{"compound": "amorphous In-Ga-Zn oxide (In:Ga:Zn = 4:2:3)", "system": "O atom (bonded to 4 In; 4.00 Å from the defect) at an O vacancy holding two H (charge +2; as one H on metal and a hydroxyl; the missing O was bonded to 3 In and 1 Zn; nearest metals In at 2.0 Å, Zn at 2.1 Å, In at 2.3 Å, In at 2.7 Å and Ga at 3.1 Å)", "method": "DFT (r2SCAN)", "remark": "not checked against measurements; a learned potential made the glass; without the cell's charged background, about 0.2 eV higher per unit of positive charge; with the core hole its sign may differ", "O 1s BE shift (initial state only) vs. mean O BE of the defect-free film [eV]": -0.12, "ΔEB(O 1s, initial state) with respect to the same site in the defect-free cell [eV]": 0.04}
{"compound": "InGaZnO4 in the amorphous phase", "system": "O atom (bonded to 3 In and 1 Zn; to 2 In and 1 Zn without the defect; 3.21 Å from the defect) at interstitial H (charge -1; as a hydroxyl; nearest metals Zn at 2.3 Å, Zn at 2.5 Å, Zn at 2.6 Å, In at 2.7 Å and Ga at 3.3 Å)", "method": "DFT (r2SCAN)", "remark": "not checked against measurements; a learned potential made the glass; it may ionize in a larger cell; metals trap two of the electrons, and in HSE06 such forms are almost never as stable as charge +1; without the cell's charged background, about 0.2 eV higher per unit of positive charge; with the core hole its sign may differ", "O 1s BE shift (initial state only) vs. mean O BE of the defect-free film [eV]": 0.03, "ΔEB(O 1s, initial state) with respect to the same site in the defect-free cell [eV]": 0.58}
{"compound": "amorphous In-Ga-Zn-O (In:Ga:Zn = 1:1:2)", "system": "O atom (bonded to 2 Ga and 1 Zn; 3.57 Å from the defect) at interstitial H (charge +1; as a hydroxyl; nearest metals Zn at 2.3 Å, Zn at 2.5 Å, Ga at 2.5 Å, In at 2.9 Å and Ga at 3.0 Å)", "method": "DFT (r2SCAN)", "remark": "not checked against measurements; a learned potential made the glass; without the cell's charged background, about 0.2 eV higher per unit of positive charge; with the core hole its sign may differ", "O 1s BE shift (initial state only) vs. mean O BE of the defect-free film [eV]": -0.05, "ΔEB(O 1s, initial state) with respect to the same site in the defect-free cell [eV]": 0.02}
{"compound": "Ga2O3 in the amorphous phase", "system": "O atom (bonded to 3 Ga; 3.19 Å from the defect) at an O vacancy holding one H (charge -1; as H on metal; the missing O was bonded to 3 Ga; nearest metals Ga at 1.6 Å, Ga at 1.9 Å, Ga at 2.4 Å, Ga at 3.2 Å and Ga at 3.5 Å)", "method": "DFT (r2SCAN)", "remark": "not checked against measurements; a learned potential made the glass; metals trap two of the electrons, and in HSE06 such forms are almost never as stable as charge +1; without the cell's charged background, about 0.2 eV higher per unit of positive charge; with the core hole its sign may differ", "O 1s BE shift (initial state only) vs. mean O BE of the defect-free film [eV]": -0.33, "ΔEB(O 1s, initial state) with respect to the same site in the defect-free cell [eV]": 0.04}
{"compound": "amorphous In-Ga-Zn-O (In:Ga:Zn = 1:2:1)", "system": "O atom (bonded to 2 In and 2 Ga; 3.87 Å from the defect) at an O vacancy (charge +2; the missing O was bonded to 1 In and 2 Ga; nearest metals In at 1.8 Å, Ga at 1.9 Å, Ga at 2.2 Å, Ga at 3.5 Å and Zn at 3.7 Å)", "method": "DFT (r2SCAN)", "remark": "not checked against measurements; a learned potential made the glass; includes a lasting rearrangement of the glass; without the cell's charged background, about 0.2 eV higher per unit of positive charge; with the core hole its sign may differ", "O 1s BE shift (initial state only) vs. mean O BE of the defect-free film [eV]": -0.10, "ΔEB(O 1s, initial state) with respect to the same site in the defect-free cell [eV]": 0.27}
{"compound": "amorphous In-Ga-O with In:Ga = 1:5", "system": "O atom (of a hydroxyl; neighbours Ga at 1.94 Å (which has 5 O), Ga at 2.16 Å (5 O); H at 0.978 Å; 0.98 Å from the defect) at interstitial H (charge -1; as a hydroxyl; nearest metals Ga at 2.6 Å, Ga at 2.6 Å, Ga at 2.7 Å, Ga at 2.8 Å and Ga at 2.8 Å)", "method": "DFT (r2SCAN)", "remark": "not checked against measurements; a learned potential made the glass; metals trap two of the electrons, and in HSE06 such forms are almost never as stable as charge +1; includes a lasting rearrangement of the glass; without the cell's charged background, about 0.2 eV higher per unit of positive charge; with the core hole its sign may differ", "O 1s BE shift (initial state only) vs. mean O BE of the defect-free film [eV]": -0.11, "ΔEB(O 1s, initial state) with respect to the same site in the defect-free cell [eV]": -0.12}
{"compound": "amorphous In-Ga-Zn oxide (In:Ga:Zn = 1:3:2)", "system": "O atom (bonded to 2 Ga and 1 Zn; 3.66 Å from the defect) at an O vacancy (charge +2; the missing O was bonded to 1 Ga and 2 Zn; nearest metals Zn at 2.4 Å, Zn at 2.6 Å, Ga at 2.8 Å, Ga at 3.4 Å and Ga at 3.4 Å)", "method": "DFT (r2SCAN)", "remark": "not checked against measurements; a learned potential made the glass; without the cell's charged background, about 0.2 eV higher per unit of positive charge; with the core hole its sign may differ", "O 1s BE shift (initial state only) vs. mean O BE of the defect-free film [eV]": 0.54, "ΔEB(O 1s, initial state) with respect to the same site in the defect-free cell [eV]": -0.09}
{"compound": "amorphous In-Ga-O with In:Ga = 1:2", "system": "O atom (bonded to 1 In and 3 Ga; 3.11 Å from the defect) at an O vacancy holding one H (charge +1; as H on metal; the missing O was bonded to 1 In and 2 Ga; nearest metals Ga at 1.9 Å, Ga at 2.0 Å, In at 2.3 Å, In at 3.3 Å and Ga at 3.5 Å)", "method": "DFT (r2SCAN)", "remark": "not checked against measurements; a learned potential made the glass; without the cell's charged background, about 0.2 eV higher per unit of positive charge; with the core hole its sign may differ", "O 1s BE shift (initial state only) vs. mean O BE of the defect-free film [eV]": 0.24, "ΔEB(O 1s, initial state) with respect to the same site in the defect-free cell [eV]": 0.22}
{"compound": "amorphous In-Ga-Zn-O (In:Ga:Zn = 3:1:2)", "system": "O atom (bonded to 2 In and 1 Zn; 2.94 Å from the defect) at an O vacancy holding two H (charge 0; as two H on metals; the missing O was bonded to 1 In, 1 Ga and 2 Zn; nearest metals Zn at 1.9 Å, Ga at 1.9 Å, Zn at 2.2 Å, In at 2.8 Å and Ga at 3.4 Å)", "method": "DFT (r2SCAN)", "remark": "not checked against measurements; a learned potential made the glass; with the core hole its sign may differ", "O 1s BE shift (initial state only) vs. mean O BE of the defect-free film [eV]": -0.81, "ΔEB(O 1s, initial state) with respect to the same site in the defect-free cell [eV]": -0.25}
{"compound": "amorphous Ga-Zn-O with Ga:Zn = 5:1", "system": "O atom (bonded to 3 Ga; 2.73 Å from the defect) at an O vacancy (charge 0; the missing O was bonded to 3 Ga; nearest metals Ga at 1.6 Å, Ga at 1.6 Å, Ga at 2.3 Å, Ga at 3.3 Å and Ga at 3.7 Å)", "method": "DFT (r2SCAN)", "remark": "not checked against measurements; a learned potential made the glass; with the core hole its sign may differ", "O 1s BE shift (initial state only) vs. mean O BE of the defect-free film [eV]": -0.17, "ΔEB(O 1s, initial state) with respect to the same site in the defect-free cell [eV]": -0.07}
{"compound": "amorphous Ga-Zn-O with Ga:Zn = 1:5", "system": "O atom (bonded to 4 Zn; 3.04 Å from the defect) at an O vacancy holding one H (charge +1; as H on metal; the missing O was bonded to 1 Ga and 3 Zn; nearest metals Zn at 1.5 Å, Zn at 2.1 Å, Zn at 2.1 Å, Ga at 2.4 Å and Zn at 3.4 Å)", "method": "DFT (r2SCAN)", "remark": "not checked against measurements; a learned potential made the glass; without the cell's charged background, about 0.2 eV higher per unit of positive charge; with the core hole its sign may differ", "O 1s BE shift (initial state only) vs. mean O BE of the defect-free film [eV]": 0.08, "ΔEB(O 1s, initial state) with respect to the same site in the defect-free cell [eV]": 0.12}
{"compound": "MIM capacitor with TiN(001) electrodes, amorphous HfO2 and amorphous SiO2 dielectrics and 1.7 added O per nm²", "system": "model's only O atom bonded to two Si and one Hf in the amorphous HfO2 in a stack", "method": "PBEsol on r²SCAN geometries", "remark": "atoms' shifts narrowly missed their lab check; one small model of the interface; the shift's zero is unsure by a few tenths of an eV", "initial-state O 1s binding-energy shift (relative to the mean line 3 to 5.5 Å from the metal in the amorphous HfO2) [eV]": 1.29}
{"compound": "amorphous In-Ga-O with In:Ga = 3:1", "system": "O atom (bonded to 2 In and 1 Ga; 2.78 Å from the defect) at interstitial H (charge -1; as a hydroxyl; nearest metals In at 2.6 Å, In at 2.6 Å, In at 3.2 Å, Ga at 3.2 Å and In at 3.3 Å)", "method": "DFT (r2SCAN)", "remark": "not checked against measurements; a learned potential made the glass; it may ionize in a larger cell; metals trap two of the electrons, and in HSE06 such forms are almost never as stable as charge +1; without the cell's charged background, about 0.2 eV higher per unit of positive charge; with the core hole its sign may differ", "O 1s BE shift (initial state only) vs. mean O BE of the defect-free film [eV]": -0.01, "ΔEB(O 1s, initial state) with respect to the same site in the defect-free cell [eV]": 0.16}
{"compound": "amorphous In-Ga-Zn-O (In:Ga:Zn = 3:1:1)", "system": "O atom (bonded to 2 In and 1 Zn; 3.52 Å from the defect) at an O vacancy holding one H (charge -1; as H on metal; the missing O was bonded to 2 In and 1 Zn; nearest metals Ga at 1.1 Å, Zn at 1.8 Å, Zn at 2.0 Å, In at 3.3 Å and Zn at 3.4 Å)", "method": "DFT (r2SCAN)", "remark": "not checked against measurements; a learned potential made the glass; it may ionize in a larger cell; metals trap two of the electrons, and in HSE06 such forms are almost never as stable as charge +1; without the cell's charged background, about 0.2 eV higher per unit of positive charge; with the core hole its sign may differ", "O 1s BE shift (initial state only) vs. mean O BE of the defect-free film [eV]": -0.35, "ΔEB(O 1s, initial state) with respect to the same site in the defect-free cell [eV]": 0.07}
{"compound": "amorphous In-Ga-Zn oxide (In:Ga:Zn = 3:2:1)", "system": "O atom (bonded to 4 In; 3.01 Å from the defect) at an O vacancy (charge 0; the missing O was bonded to 2 In and 1 Zn; nearest metals In at 1.6 Å, In at 2.3 Å, Ga at 2.8 Å, Zn at 2.9 Å and Ga at 3.4 Å)", "method": "DFT (r2SCAN)", "remark": "not checked against measurements; a learned potential made the glass; with the core hole its sign may differ", "O 1s BE shift (initial state only) vs. mean O BE of the defect-free film [eV]": 0.19, "ΔEB(O 1s, initial state) with respect to the same site in the defect-free cell [eV]": -0.34}
{"compound": "amorphous In-Ga-Zn oxide (In:Ga:Zn = 10:1:1)", "system": "O atom (bonded to 3 In; 3.26 Å from the defect) at interstitial H (charge -1; as a hydroxyl; nearest metals In at 2.6 Å, In at 2.6 Å, In at 2.8 Å, In at 2.9 Å and In at 3.0 Å)", "method": "DFT (r2SCAN)", "remark": "not checked against measurements; a learned potential made the glass; it may ionize in a larger cell; metals trap two of the electrons, and in HSE06 such forms are almost never as stable as charge +1; includes a lasting rearrangement of the glass; without the cell's charged background, about 0.2 eV higher per unit of positive charge; with the core hole its sign may differ", "O 1s BE shift (initial state only) vs. mean O BE of the defect-free film [eV]": -0.42, "ΔEB(O 1s, initial state) with respect to the same site in the defect-free cell [eV]": 0.10}